Calculated properties

| Crystal | Space group | System | Method | Remark | Result |
|---|---|---|---|---|---|
| HfZrO4 | Pc | Mg on Hf's site, polar orthorhombic phase, Hf and Zr in alternate (001) planes, charge -1, spin 1/2, about C1 symmetry, nucleus: O with 1 Mg at 2.11 Å, 1 Hf at 2.26 Å and 1 Zr at 2.28 Å, with the most spin | DFT-HSE06 | - | oxygen-17 hyperfine interaction tensor eigenvalue closest to zero 78.7 MHz; oxygen-17 hyperfine interaction tensor eigenvalue with the middle absolute value 80.0 MHz; oxygen-17 hyperfine interaction tensor eigenvalue farthest from zero -299 MHz; A_iso^core(¹⁷O) 108 MHz |
| CH2CC adsorbed on Al/Co-terminated CoAl(110) | - | - | rev-vdW-DF2 | - | net atoms-in-molecules (AIM) charge of the adsorbate -0.96 e; work function shift on adsorption at 1 adsorbate per 0.91 nm² -0.27 eV; highest adsorbate normal-mode frequency (harmonic approximation) 3124 cm⁻¹ |
| Nb | Im-3m | Pb on a lattice site | RPBE + defect scattering theory | - | residual resistivity per atomic percent in the dilute limit 5.85 μΩ cm per at.% |
| diamond (C) | - | Al on a lattice site, charge +1, spin 1, about C3v symmetry, nucleus: C with 4 C at 1.49 to 1.56 Å, 1.49 Å from the atom with the most spin, mean of 3 alike | r2SCAN on HSE06 geometries | probably depends on the cell's size; in a test radical the isotropic part was over 25% off the all-electron value | isotropic ¹³C hyperfine coupling constant -3.28 MHz; dipolar part of the ¹³C hyperfine interaction, (A∥ − A_iso)/2 1.13 MHz |
| the reaction CO2* → CO* + O* on Ir(111) precovered with 9.7 O per nm² | - | 1.03 nm² cell | rev-vdW-DF2 | not checked against measurements; the layer rearranges into a higher form than its reference, and a lower one may exist; the search may have missed a lower arrangement of the layer | reaction energy relative to isolated adsorbed species, without coadsorbate interactions 1.04 eV |
| single tungsten solute atom on a substitutional site 1.2 Å below the (110) surface of rhodium | - | - | BEEF-vdW on rescaled rev-vdW-DF2 geometries | the same calculation in rev-vdW-DF2 missed its lab check on pure metals | W_Rh defect formation energy with chemical potentials from solid W and solid Rh -1.18 eV; energy change on moving the impurity to this site from an equivalent site 5.2 Å below the surface -0.13 eV |
| Ce-substituted Pca2₁ ZrO2, 12.5% of cation sites | - | stress-free, one quasi-random Zr28Ce4O64 cell, uniform polarization reversal through the tetragonal structure | DFT (LDA) | not checked against measurements | barrier height for polarization switching 18.5 meV per formula unit; relative energy of the reversed state (initial state = 0, dopants not redistributed) 3.2 meV per formula unit; P_s along c (ΔP/2) 49.3 μC/cm2 |
| CH3NC(CH2)NCH3 on Si-terminated NiSi2(111) | - | - | r2SCAN+rVV10//rev-vdW-DF2 | the same calculation in rev-vdW-DF2 missed its lab check | formation energy (gas-phase references: CH4, NH3, H2) 4.04 eV |
| AlN | P63mc | a-type threading dislocation, Burgers vector 1/3⟨11-20⟩, line along [0001], glide plane (1-100), core structure: 4 ring, dipole array with cores 18 Å apart | DFT-r2SCAN | this method missed its lab check; depends a little on where the elastic correction puts the line; microscopy shows another core structure; its two lowest structures tie in other cells; the structures' cores lie at unlike spacings | core energy relative to the lowest-energy core structure in r2SCAN 0.042 eV/Å |
| oxygen vacancy near the a-Al2O3/a-InGaZn4O7 interface | - | 2.6 Å into the amorphous InGaZn4O7 from interface 2, total charge +2, reaction: H in the O vacancy + H on a nearby anion → the vacancy + H2 | HSE06 + transition-state theory with a kT/h prefactor | one path at one site in one model; not checked against measurements | log10 of the backward rate constant in s⁻¹, including ZPE correction, at 125 °C 8.0; log10 of the backward rate constant in s⁻¹, including ZPE correction, at 400 °C 10.2 |
| β-Si3N4 | - | Al substituting for Si, in its lowest form at each charge | DD-r2SCAN | not checked against measurements | relaxation volume in charge state -1 with the Fermi level at the valence band maximum 4.6 Å³; charge-state -1 relaxation volume, Fermi level pinned to the conduction band edge 2.4 Å³; dΔE_f/dε for (001) in-plane biaxial strain (positive in tension), q = -1, ε_F = 0 at the VBM -101 meV/%; dE_f/dε for uniaxial stress ∥ [100] (ε > 0 in tension, q = -1, E_F = E_VBM, min. over orientations) -43 meV/%; upper limit over orientations of the formation energy vs. tensile strain slope, uniaxial stress along [100], charge -1, Fermi energy at the valence band edge -12 meV/% |
| gas-phase electron-impact dissociative ionization e + InF(OH) → In(OH)⁺ + F + 2e | - | - | ωB97M-V//ωB97X-D3(BJ) | not checked against measurements | thermodynamic threshold (T = 0 K) 11.94 eV |
| amorphous ternary oxide containing indium and gallium in a mole ratio of 3 to 1 | - | Ga atom (bonded to 4 O; 2.97 Å from the defect) at interstitial H (charge -1; as a hydroxyl; nearest metals In at 2.6 Å, In at 2.8 Å, In at 2.8 Å, In at 2.9 Å and Ga at 3.0 Å) | HSE06 on r2SCAN geometries | such values missed their lab check; a learned potential made the glass; the structure isn't a minimum in HSE06; it may ionize in a larger cell; metals trap two of the electrons, and in HSE06 such forms are almost never as stable as charge +1; includes a lasting rearrangement of the glass | gallium-71 quadrupolar coupling C_Q 15.7 MHz |
| wurtzite ZnO | P63mc | Cu on Zn's site next to a vacancy of Zn, charge -2, spin 1/2, about Cs symmetry, nucleus: Zn with 4 O at 1.95 to 1.98 Å, 3.23 Å from the atom with the most spin, mean of 2 alike | r2SCAN on HSE06 geometries | the isotropic part lacks core polarization | ⁶⁷Zn isotropic hyperfine interaction A_iso -1.37 MHz; axial hyperfine parameter b(⁶⁷Zn) (where A∥ = a + 2b) 0.07 MHz |
| interstitial O in amorphous In-Ga-Zn oxide (In:Ga:Zn = 2:1:3) | - | at a site where it rests at charge 0 as a peroxide ion, with O bonded to In at 2.09 Å, In at 2.19 Å, and O bonded to In at 2.20 Å, Zn at 2.24 Å, Fermi level at the conduction band minimum, against ½O2 | HSE06 (relaxed in HSE06) | a learned potential made the glass; not checked against measurements, and a related check on crystals missed; one site in one model | E^f (q = 0) 0.98 eV; E^f (q = -1) 0.18 eV; E^f (q = -2) -0.94 eV |
| Si3N4 on polar GaN surfaces | - | Si atom (bonded to 4 N at 1.72 to 1.84 Å; 1.3 Å into the amorphous Si3N4 from the interface at the N face (000-1) of GaN) in a stack | DFT-HSE06 | one small model of the interface | ground-state intrinsic atomic orbital (IAO) charge on the silicon atom 1.45 e |
| gaseous NbO | - | name: niobium monoxide | B2GP-PLYP-D3(BJ)//ωB97X-D3(BJ) | this method's mean absolute error is over its lab check's limit | adiabatic ionization energy 7.11 eV |
| zinc-blende SiGe | - | interstitial W, an ordered alloy, in its lowest form at each charge | DFT-r2SCAN | not checked against measurements | (0/1+) charge transition level above the VBM 0.10 eV; pressure coefficient of the (+1/0) charge transition level with respect to the valence band edge -15 meV/GPa; pressure coefficient of E_C − ε(+1/0) -3 meV/GPa |
| electron-impact cracking of PO(OH)2 gas to PO(OH)⁺ + OH + 2e⁻ | - | - | CCSD(T)//ωB97X-D3(BJ) | not checked against measurements | thermodynamic threshold (T = 0 K) 13.31 eV |
| amorphous In-Ga-Zn oxide (In:Ga:Zn = 5:1:3) | - | In atom (bonded to 4 O; 3.60 Å from the defect) at an O vacancy (charge 0; the missing O was bonded to 1 Ga and 2 Zn; nearest metals Ga at 1.6 Å, Zn at 1.7 Å, Zn at 1.7 Å, Zn at 3.0 Å and Zn at 3.2 Å) | DFT-r2SCAN | such values missed their lab check, which had only other elements; a learned potential made the glass | quadrupole coupling constant C_Q of ¹¹⁵In -289 MHz; asymmetry η_Q of the quadrupole coupling tensor 0.65 |
| MgO | Fm-3m | interstitial Al | r2SCAN with HSE06 band edges | a lower state may be missing; an unsure finite-size correction; the host's gap may be too narrow | (2+/3+) charge transition level above the VBM 4.45 eV; (2+/3+) charge transition level below the CBM 2.09 eV |
| Mo_5 cluster on monolayer MoS2 | - | unreacted with the surface | rev-vdW-DF2 | the same calculation in r2SCAN+rVV10 missed its lab check; rests on an intact structure that is metastable against reacting with the surface; the flat form isn't level | energy of the heaped or upright form less the flat-lying form -1.67 eV |
| gaseous TaF3(OH) | - | name: trifluoro(hydroxo)tantalum | binary-encounter-Bethe (BEB) theory on Hartree-Fock orbitals with an ωB97M-V threshold | not checked against measurements; Hartree-Fock's electronic state may differ from DFT's | total electron ionization cross section at 10 eV 0.116 Å²; total electron ionization cross section at 12 eV 0.269 Å²; total electron ionization cross section at 15 eV 0.462 Å²; total electron ionization cross section at 20 eV 1.36 Å²; total electron ionization cross section at 30 eV 3.83 Å²; total electron ionization cross section at 50 eV 6.42 Å² |
| Si3Ge:Sb (P-4m2, [Sb] = 7.5×10²⁰ cm⁻³, 2.08% of Si sites) | - | ordered alloy, periodic array of neutral dopants, site beside 2 Si and 2 Ge, at the undoped r2SCAN lattice, site symmetry mm2, no spin-orbit coupling | TASK on r2SCAN geometries | not checked against measurements; another form is close in energy, and other methods may prefer it | Fermi energy measured from the bottom of the conduction band for rigid filling of the undoped host bands with as many electrons 0.456 eV; Fermi-level DOS of the undoped crystal in the rigid-band approximation (RBA) at the same electron density n 4e+21 per eV per cm³ |